Calculated properties

| compound | symmetry | theory | result |
|---|---|---|---|
| trigonal CsNaZrCl$_6$ | P$\bar{3}$1c, no. 163 | r²SCAN+rVV10 | distance between the nearest zirconium and chlorine atoms 2.48 angstrom; distance between the nearest sodium and chlorine atoms 2.75 angstrom; distance between the nearest cesium and chlorine atoms 3.43 angstrom |
| C15H16N2O | Cc | r²SCAN+rVV10 | distance between the nearest hydrogen and nitrogen atoms 1.02 angstrom; distance between the nearest carbon and hydrogen atoms 1.08 angstrom; distance between the nearest carbon and oxygen atoms 1.23 angstrom; distance between the nearest carbon and nitrogen atoms 1.34 angstrom; NN C–C separation 1.37 angstrom |
| triclinic Mg$_4$FeO$_5$ | P$\bar{1}$, no. 2 | r²SCAN+U | distance between the nearest iron and oxygen atoms 2.09 angstrom; distance between the nearest magnesium and oxygen atoms 2.09 angstrom |
| cubic CaRhAs | P2$_1$3, no. 198 | DFT (r2SCAN) | distance between the nearest rhodium and arsenic atoms 2.34 angstrom; distance between the nearest calcium and arsenic atoms 3.09 angstrom |
| UY3Cs4Te8 | No. 166 | r²SCAN+rVV10 | distance between the nearest yttrium and tellurium atoms 3.11 angstrom; distance between the nearest uranium and tellurium atoms 3.17 angstrom; distance between the nearest cesium and tellurium atoms 3.74 angstrom |
| LiCaPuF8 | C2 | r²SCAN+U | distance between the nearest lithium and fluorine atoms 1.98 angstrom; distance between the nearest plutonium and fluorine atoms 2.11 angstrom; distance between the nearest calcium and fluorine atoms 2.28 angstrom |
| trigonal NaNiScF$_6$ | P$\bar{3}$1c, no. 163 | r²SCAN+U | distance between the nearest nickel and fluorine atoms 2.01 angstrom; distance between the nearest scandium and fluorine atoms 2.02 angstrom; distance between the nearest sodium and fluorine atoms 2.33 angstrom |
| trigonal Y$_3$Mg$_2$Al | P$\bar{3}$m1, no. 164 | DFT (r2SCAN) | distance between the nearest yttrium and magnesium atoms 3.20 angstrom; distance between the nearest yttrium and aluminum atoms 3.21 angstrom |